gas-phase ion-pair formation e⁻ + TiCp(NMe2)3 → Ti(NMe2)3⁺ + Cp⁻ + e⁻ / PBE0-D3(BJ)//ωB97X-D3(BJ) (remark: not checked against measurements) / 0 K thermochemical limit for the reaction 7.14 eV
reaction SeH(NH₂)(g) + e⁻ → SeH⁻(g) + NH₂⁺(g) + e⁻ / PBE0-D3(BJ)//ωB97X-D3(BJ) (remark: not checked against measurements) / 0 K thermochemical limit for the reaction 11.33 eV
dissociative attachment process e + ZrOF₂ → F⁻ + ZrOF in the gas phase / CCSD(T)//ωB97X-D3(BJ) (remark: not checked against measurements) / 0 K thermochemical limit for the reaction 3.17 eV
gas-phase dissociative ionization e⁻ + nPrOH → CH2CH2OH + CH3⁺ + 2 e⁻, parent molecule: 1-propanol / r²SCAN-D4//ωB97X-D3(BJ) / 0 K thermochemical limit for the reaction 13.56 eV
the gas-phase ion-pair formation e⁻ + SnCl3(acac) → SnCl3⁻ + acac⁺ (rearranged) + e⁻, acac: acetylacetonato / B2GP-PLYP-D3(BJ)//ωB97X-D3(BJ) (remark: not checked against measurements) / 0 K thermochemical limit for the reaction 7.40 eV
electron ionization of gaseous FeF(CO)₄ with neutral loss of FeF(CO)₃ to leave CO⁺ and 2 free electrons / PBE0-D3(BJ)//ωB97X-D3(BJ) (remark: not checked against measurements; a ground state's spin is unsure) / 0 K thermochemical limit for the reaction 14.72 eV
O-loss channel forming PBr₃⁻ in DEA to gaseous POBr₃ / CCSD(T)//ωB97X-D3(BJ) (remark: not checked against measurements) / 0 K thermochemical limit for the reaction 3.41 eV
reaction W(CF₃)Cl₅(g) + e⁻ → W(CF₃)Cl₄⁺(g) + Cl⁻(g) + e⁻ / r²SCAN-D4//ωB97X-D3(BJ) (remark: not checked against measurements) / 0 K thermochemical limit for the reaction 7.07 eV
gas-phase ion-pair formation e⁻ + Et2S → CH3CHSCH2CH3⁺ + H⁻ + e⁻, parent molecule: diethyl sulfide / B2GP-PLYP-D3(BJ)//ωB97X-D3(BJ) (remark: not checked against measurements) / 0 K thermochemical limit for the reaction 9.59 eV
dissociative attachment process e + BHF₂ → H⁻ + BF₂ in the gas phase / B2GP-PLYP-D3(BJ)//ωB97X-D3(BJ) (remark: not checked against measurements) / 0 K thermochemical limit for the reaction 4.04 eV
gas-phase dissociative electron attachment e⁻ + SiH3(iBu) → SiH3 + iBu⁻ / r²SCAN-D4//ωB97X-D3(BJ) (remark: not checked against measurements) / 0 K thermochemical limit for the reaction 3.36 eV
dissociative attachment process e + CrOF₃ → O⁻ + CrF₃ in the gas phase / PBE0-D3(BJ)//ωB97X-D3(BJ) (remark: not checked against measurements) / 0 K thermochemical limit for the reaction 2.11 eV